Calculated properties

PbSnBaTe₃ (space group #12) | BLYP (remark: doubtful: it includes the strain energy of another functional's geometry) | E_mix (ref. BaPb₂Te₃ and BaSn₂Te₃, both P3̄m1): 0.718 meV per atom